Within r2SCAN+rVV10, an unsupported (001) nanosheet comprising 6 cationic layers of m-ZrO2 (P21/c) (2x1 cell, bare film, Al-doped at 1 Zr sites with 1 interstitial H, cell area 54 Å², dopants in the central layers) (remark: not checked against measurements) is found to have a mean change on doping in the bond vectors of cation layer 1 (counted from the surface, mean of both faces) of 0.06 Å, a mean change on doping in the bond vectors of cation layer 2 (counted from the surface, mean of both faces) of 0.10 Å and a mean change on doping in the bond vectors of cation layer 3 (counted from the surface, mean of both faces) of 0.14 Å.
a free-standing (001) film of 6 cation layers cut from polar orthorhombic (Pca21) Hf0.5Zr0.5O2 (polar axis c, Hf and Zr in alternate planes, 1×2 cell, with 2 × (OH⁻ added on the positive face and H⁺ added on the negative face), doped with 2 Gd for Hf and 1 O vacancy per 53 Å² cell, dopants in the outermost cation layer at the polarization's negative face) was studied in r2SCAN+rVV10 (remark: not checked against measurements), where its mean change on doping in the bond vectors of cation layer 1 (counted from the polarization's positive face) equals 0.00 Å, its mean change on doping in the bond vectors of cation layer 2 (counted from the polarization's positive face) equals 0.01 Å, its mean change on doping in the bond vectors of cation layer 3 (counted from the polarization's positive face) equals 0.02 Å, its mean change on doping in the bond vectors of cation layer 4 (counted from the polarization's positive face) equals 0.07 Å, its mean change on doping in the bond vectors of cation layer 5 (counted from the polarization's positive face) equals 0.32 Å and its mean change on doping in the bond vectors of cation layer 6 (counted from the polarization's positive face) equals 0.52 Å.
Within r2SCAN+rVV10, an unsupported (001) nanosheet comprising 6 cationic layers of m-ZrO2 (P21/c) (2×1 cell, bare, doped with 1 N for O and 1 F for O per 54 Å² cell, dopants in the outermost cation layer) (remark: not checked against measurements) is found to have a mean change on doping in the bond vectors of cation layer 1 (counted from the face near the dopants) of 0.15 Å, a mean change on doping in the bond vectors of cation layer 2 (counted from the face near the dopants) of 0.06 Å, a mean change on doping in the bond vectors of cation layer 3 (counted from the face near the dopants) of 0.02 Å, a mean change on doping in the bond vectors of cation layer 4 (counted from the face near the dopants) of 0.00 Å, a mean change on doping in the bond vectors of cation layer 5 (counted from the face near the dopants) of 0.00 Å and a mean change on doping in the bond vectors of cation layer 6 (counted from the face near the dopants) of 0.00 Å.
a free-standing (001) film of 6 cation layers cut from monoclinic (P21/c) ZrO2 (2×1 cell, bare, doped with 1 Y for Zr and 1 interstitial H per 54 Å² cell, dopants in the second cation layer) was studied in r2SCAN+rVV10 (remark: not checked against measurements), where its mean change on doping in the bond vectors of cation layer 1 (counted from the face near the dopants) equals 0.17 Å, its mean change on doping in the bond vectors of cation layer 2 (counted from the face near the dopants) equals 0.16 Å, its mean change on doping in the bond vectors of cation layer 3 (counted from the face near the dopants) equals 0.09 Å, its mean change on doping in the bond vectors of cation layer 4 (counted from the face near the dopants) equals 0.03 Å, its mean change on doping in the bond vectors of cation layer 5 (counted from the face near the dopants) equals 0.02 Å and its mean change on doping in the bond vectors of cation layer 6 (counted from the face near the dopants) equals 0.01 Å.
an unsupported (001) nanosheet comprising 6 cationic layers of m-HfO2 (P21/c) (p(2×1), clean surfaces, 2 substitutional Dy at Hf sites with 1 O vacancy per 53 Å² cell, dopants in the surface cation layer) was studied in r2SCAN+rVV10 (remark: not checked against measurements), where its mean change on doping in the bond vectors of cation layer 1 (counted from the face near the dopants) equals 0.68 Å, its mean change on doping in the bond vectors of cation layer 2 (counted from the face near the dopants) equals 0.17 Å, its mean change on doping in the bond vectors of cation layer 3 (counted from the face near the dopants) equals 0.07 Å, its mean change on doping in the bond vectors of cation layer 4 (counted from the face near the dopants) equals 0.03 Å, its mean change on doping in the bond vectors of cation layer 5 (counted from the face near the dopants) equals 0.02 Å and its mean change on doping in the bond vectors of cation layer 6 (counted from the face near the dopants) equals 0.01 Å.
a free-standing (111) slab of polar orthorhombic (Pca21) Hf0.5Zr0.5O2 with 6 cation layers (polar axis c, Hf and Zr in alternate planes, with 1 × (OH⁻ added on the positive face and H⁺ added on the negative face), doped with 2 N for O and 1 O vacancy per 45 Å² cell, dopants in the middle layers) was studied in r2SCAN+rVV10 (remark: not checked against measurements), where its mean change on doping in the bond vectors of cation layer 1 (counted from the polarization's positive face) equals 0.03 Å, its mean change on doping in the bond vectors of cation layer 2 (counted from the polarization's positive face) equals 0.14 Å, its mean change on doping in the bond vectors of cation layer 3 (counted from the polarization's positive face) equals 0.59 Å, its mean change on doping in the bond vectors of cation layer 4 (counted from the polarization's positive face) equals 0.31 Å, its mean change on doping in the bond vectors of cation layer 5 (counted from the polarization's positive face) equals 0.07 Å and its mean change on doping in the bond vectors of cation layer 6 (counted from the polarization's positive face) equals 0.01 Å.
Within r2SCAN+rVV10, a free-standing (110) film of 6 cation layers cut from rutile (P42/mnm) SnO2 (2×1 cell, bare, doped with 2 Al for Sn and 1 O vacancy per 43 Å² cell, dopants in the middle layers) (remark: not checked against measurements) is found to have a mean change on doping in the bond vectors of cation layer 1 (counted from the surface, mean of both faces) of 0.03 Å, a mean change on doping in the bond vectors of cation layer 2 (counted from the surface, mean of both faces) of 0.05 Å and a mean change on doping in the bond vectors of cation layer 3 (counted from the surface, mean of both faces) of 0.31 Å.
Within r2SCAN+rVV10, a (10-10) slab in vacuum with 6 cation layers cleaved from bulk wurtzite AlN (space group P6_3mc) (3×2 cell with bare faces: 1 Y substituted for Al, 92 Å² cell, dopant layer = 2nd cation layer from the surface) (remark: not checked against measurements) is found to have a mean change on doping in the bond vectors of cation layer 1 (counted from the face near the dopants) of 0.11 Å, a mean change on doping in the bond vectors of cation layer 2 (counted from the face near the dopants) of 0.09 Å, a mean change on doping in the bond vectors of cation layer 3 (counted from the face near the dopants) of 0.02 Å, a mean change on doping in the bond vectors of cation layer 4 (counted from the face near the dopants) of 0.01 Å, a mean change on doping in the bond vectors of cation layer 5 (counted from the face near the dopants) of 0.00 Å and a mean change on doping in the bond vectors of cation layer 6 (counted from the face near the dopants) of 0.00 Å.
a slab model of the tetragonal ZrO2 (101) surface (P42/nmc, free-standing, 6 cation layers) (hkl with respect to a = 3.6 Å, b = 3.6 Å, c = 5.2 Å, bare surfaces, 1 Si on Zr sites per 45 Å² supercell, dopants at the film centre) was studied in r2SCAN+rVV10 (remark: not checked against measurements), where its mean change on doping in the bond vectors of cation layer 1 (counted from the surface, mean of both faces) equals 0.12 Å, its mean change on doping in the bond vectors of cation layer 2 (counted from the surface, mean of both faces) equals 0.15 Å and its mean change on doping in the bond vectors of cation layer 3 (counted from the surface, mean of both faces) equals 0.26 Å.
a free-standing (001) film of 6 cation layers cut from polar orthorhombic (Pca21) ZrO2 (polar axis c, 1×2 cell, with 2 × (OH⁻ added on the positive face and H⁺ added on the negative face), doped with 2 Lu for Zr and 1 O vacancy per 53 Å² cell, dopants in the outermost cation layer at the polarization's negative face) was studied in r2SCAN+rVV10 (remark: not checked against measurements), where its mean change on doping in the bond vectors of cation layer 1 (counted from the polarization's positive face) equals 0.01 Å, its mean change on doping in the bond vectors of cation layer 2 (counted from the polarization's positive face) equals 0.01 Å, its mean change on doping in the bond vectors of cation layer 3 (counted from the polarization's positive face) equals 0.04 Å, its mean change on doping in the bond vectors of cation layer 4 (counted from the polarization's positive face) equals 0.15 Å, its mean change on doping in the bond vectors of cation layer 5 (counted from the polarization's positive face) equals 0.37 Å and its mean change on doping in the bond vectors of cation layer 6 (counted from the polarization's positive face) equals 0.40 Å.
an unsupported (001) nanosheet comprising 6 cationic layers of m-HfO2 (P21/c) (2×1 supercell, non-passivated, 1 Ta_Hf and 1 N_O in each 53 Å² cell, dopants placed in the second cation layer) was studied in r2SCAN+rVV10 (remark: not checked against measurements), where its mean change on doping in the bond vectors of cation layer 1 (counted from the face near the dopants) equals 0.05 Å, its mean change on doping in the bond vectors of cation layer 2 (counted from the face near the dopants) equals 0.07 Å, its mean change on doping in the bond vectors of cation layer 3 (counted from the face near the dopants) equals 0.04 Å, its mean change on doping in the bond vectors of cation layer 4 (counted from the face near the dopants) equals 0.01 Å, its mean change on doping in the bond vectors of cation layer 5 (counted from the face near the dopants) equals 0.01 Å and its mean change on doping in the bond vectors of cation layer 6 (counted from the face near the dopants) equals 0.00 Å.
an unsupported (001) nanosheet comprising 6 cationic layers of m-HfO2 (P21/c) (2 × 1 lateral supercell, no passivation, Sc_Hf ×2 and V_O ×1 per 53 Å² cell, dopants in the mid-slab layers) was studied in r2SCAN+rVV10 (remark: not checked against measurements), where its mean change on doping in the bond vectors of cation layer 1 (counted from the surface, mean of both faces) equals 0.04 Å, its mean change on doping in the bond vectors of cation layer 2 (counted from the surface, mean of both faces) equals 0.13 Å and its mean change on doping in the bond vectors of cation layer 3 (counted from the surface, mean of both faces) equals 0.19 Å.